Calculated properties

Calculations on TaNbRu5Pt intermetallic [No. 25] (-3% biaxial strain in the (001) plane) with DFT (PBEsol) yield a theoretical bandgap energy of 0.00 eV.

With r2SCAN meta-GGA, we obtain for LaAg2 intermetallic [No. 74] (on the lattice of LaZn2) a theoretical bandgap energy of 0.00 eV.

Calculations on TaVO5 (tantalum vanadium oxide) [No. 31] (+1.5% biaxial strain in the (100) plane) with DFT (PBE) yield a theoretical bandgap energy of 1.76 eV.

Calculations on a sheet of GeSe with rSCAN yield a theoretical bandgap energy of 2.57 eV.